DFT results

Ti2RuC [I4mm, #107] by r²SCAN => spectral width of the hyperbolic region 0.00 eV, C* (CIE L*C*h) 1, L* colour parameter 81, CIE a* 1, colour coordinate b* -1, solar absorption efficiency of a flat surface 43 %
AgBi2Se3Cl [P21/m, #11] by r2SCAN+rVV10 => static dielectric constant κ 70.7
BaTiO3 (barium titanium oxide) [I4cm, #108] by r²SCAN => magnetic moment per atom 0.00 μB per atom
L10 PtZn by GGA-PBEsol => electrical resistivity of a square nanowire 8 nm wide at 300 K 12.3 uOhm cm
Tl3VO4 (thallium(I) orthovanadate) [Imm2, #44] by r²SCAN => computed E_gap 2.81 eV
Ga7Sb5Se2I2 [Imm2, #44] by HSE => computed E_gap 0.87 eV
ScOI (scandium oxyiodide) [P21/c, #14] by r²SCAN (remark: without LO-TO splitting) => maximum zone-center phonon frequency (no LO-TO splitting) 549 1/cm
Zr6WSb2 [P-62m, #189] by GGA-PBEsol => E_f -0.45 eV/atom